Compound & Space group & Functional & Remark & RbScF2Cl2–RbAlF2Cl2 mixing energy (P4/mmm endmembers as reference) [meV per atom] \\
\hline
Rb2ScAlF4Cl4 & I4/mmm & r²SCAN+rVV10 & doubtful: it includes the strain energy of another functional's geometry & -14.47 \\